LiPu2S3 (#71)
functional: DFT-r2SCAN
Li–S nearest-neighbor distance: 2.81 Å
Pu–S nearest-neighbor distance: 2.81 Å

K4La3PuO8 (#166)
functional: r2SCAN+U
Pu–O nearest-neighbor distance: 2.41 Å
La–O nearest-neighbor distance: 2.45 Å
K–O nearest-neighbor distance: 2.85 Å

Ta8Tc (#139)
functional: DFT-r2SCAN
Ta–Tc nearest-neighbor distance: 2.78 Å
d_NN(Ta–Ta): 2.82 Å

C24H16Cl4Cu2FeN8 (#2)
functional: r2SCAN+rVV10
C–H nearest-neighbor distance: 1.08 Å
C–N nearest-neighbor distance: 1.17 Å
d_NN(C–C): 1.38 Å
C–Cl nearest-neighbor distance: 1.73 Å
Cu–C nearest-neighbor distance: 1.87 Å
Fe–N nearest-neighbor distance: 1.89 Å

LaYTi2O6 (#26)
functional: r2SCAN+U
Ti–O nearest-neighbor distance: 2.01 Å
Y–O nearest-neighbor distance: 2.25 Å
La–O nearest-neighbor distance: 2.38 Å

C10H10OS (#2)
functional: r2SCAN+rVV10
C–H nearest-neighbor distance: 1.07 Å
d_NN(C–C): 1.21 Å
C–O nearest-neighbor distance: 1.36 Å
C–S nearest-neighbor distance: 1.77 Å

Ba3Se2S (C2/c)
functional: r2SCAN+rVV10
Ba–S nearest-neighbor distance: 3.21 Å
Ba–Se nearest-neighbor distance: 3.27 Å

Cs2Zn3Te4 (#72)
functional: r2SCAN+rVV10
Zn–Te nearest-neighbor distance: 2.64 Å
Cs–Te nearest-neighbor distance: 3.87 Å

(NO2)BF4 (#14)
functional: r2SCAN+rVV10
N–O nearest-neighbor distance: 1.11 Å
B–F nearest-neighbor distance: 1.40 Å

AcNpO5 (#71)
functional: DFT-r2SCAN
Np–O nearest-neighbor distance: 1.89 Å
Ac–O nearest-neighbor distance: 2.49 Å

Ni5Zn2Si (I4/mmm)
functional: DFT-r2SCAN
d_NN(Ni–Ni): 2.40 Å
Ni–Si nearest-neighbor distance: 2.40 Å
Ni–Zn nearest-neighbor distance: 2.49 Å

ZrRuRhPt (#47)
functional: DFT-r2SCAN
Rh–Pt nearest-neighbor distance: 2.78 Å
Zr–Ru nearest-neighbor distance: 2.78 Å

Sr2Cu(SeO3)2Cl2 (#14)
functional: DFT-r2SCAN
Se–O nearest-neighbor distance: 1.67 Å
Cu–O nearest-neighbor distance: 1.99 Å
Sr–O nearest-neighbor distance: 2.55 Å
Cu–Cl nearest-neighbor distance: 2.75 Å

AcCrOSe2 (#12)
functional: DFT-r2SCAN
Cr–O nearest-neighbor distance: 1.99 Å
Ac–O nearest-neighbor distance: 2.47 Å
Cr–Se nearest-neighbor distance: 2.57 Å

Rb4SeS (#123)
functional: r2SCAN+rVV10
Rb–S nearest-neighbor distance: 3.36 Å
Rb–Se nearest-neighbor distance: 3.43 Å

C25H28O4 (#1)
functional: r2SCAN+rVV10
C–H nearest-neighbor distance: 1.08 Å
C–O nearest-neighbor distance: 1.23 Å
d_NN(C–C): 1.36 Å

YAgGe (F-43m)
functional: DFT-r2SCAN
Ag–Ge nearest-neighbor distance: 2.81 Å
Y–Ag nearest-neighbor distance: 2.81 Å

TeSe2 (#1)
functional: r2SCAN+rVV10
d_NN(Se–Se): 2.38 Å
Te–Se nearest-neighbor distance: 2.56 Å

V2AlN (#194)
functional: DFT-r2SCAN
V–N nearest-neighbor distance: 2.00 Å
V–Al nearest-neighbor distance: 2.72 Å

Pd6SiAs2 (P-62m)
functional: DFT-r2SCAN
Pd–Si nearest-neighbor distance: 2.46 Å
Pd–As nearest-neighbor distance: 2.51 Å

KNaRhO3 (#12)
functional: DFT-r2SCAN
Rh–O nearest-neighbor distance: 2.02 Å
Na–O nearest-neighbor distance: 2.28 Å
K–O nearest-neighbor distance: 2.52 Å

TaRu3Ge2 (#123)
functional: DFT-r2SCAN
Ru–Ge nearest-neighbor distance: 2.59 Å
Ta–Ru nearest-neighbor distance: 2.75 Å

K2HgSe (#225)
functional: r2SCAN+rVV10
K–Hg nearest-neighbor distance: 3.40 Å
K–Se nearest-neighbor distance: 3.40 Å

TiMn3Rh4 (#123)
functional: DFT-r2SCAN
Ti–Rh nearest-neighbor distance: 2.61 Å
Mn–Rh nearest-neighbor distance: 2.62 Å

FrK2Yb(PO4)2 (#164)
functional: DFT-r2SCAN
P–O nearest-neighbor distance: 1.51 Å
Yb–O nearest-neighbor distance: 2.21 Å
K–O nearest-neighbor distance: 2.72 Å
Fr–O nearest-neighbor distance: 3.28 Å

Y2NiRh3Ge4 (#115)
functional: DFT-r2SCAN
Ni–Ge nearest-neighbor distance: 2.41 Å
Rh–Ge nearest-neighbor distance: 2.41 Å
Y–Ge nearest-neighbor distance: 3.15 Å

K2MgOs3O12 (R-3m)
functional: DFT-r2SCAN
Os–O nearest-neighbor distance: 1.78 Å
Mg–O nearest-neighbor distance: 2.02 Å
K–O nearest-neighbor distance: 2.92 Å

Mg3In5 (#8)
functional: DFT-r2SCAN
Mg–In nearest-neighbor distance: 2.87 Å
d_NN(In–In): 3.02 Å

Cs2RbCa2F7 (I4/mmm)
functional: DFT-r2SCAN
Ca–F nearest-neighbor distance: 2.23 Å
Cs–F nearest-neighbor distance: 2.97 Å
Rb–F nearest-neighbor distance: 3.12 Å

ScCu4Ga2 (#166)
functional: DFT-r2SCAN
Cu–Ga nearest-neighbor distance: 2.43 Å
d_NN(Cu–Cu): 2.47 Å
Sc–Ga nearest-neighbor distance: 2.85 Å

perovskite LaZrO2N
functional: DFT-r2SCAN
Zr–O nearest-neighbor distance: 2.12 Å
Zr–N nearest-neighbor distance: 2.17 Å
La–N nearest-neighbor distance: 2.41 Å

Ca2PdZn5 (#63)
functional: DFT-r2SCAN
d_NN(Zn–Zn): 2.49 Å
Pd–Zn nearest-neighbor distance: 2.54 Å
Ca–Zn nearest-neighbor distance: 3.06 Å